When CsFeTe2 (#15) is calculated with GGA-PBE, the mean distance between the cesium site and the 8 closest atoms is 3.990 Å.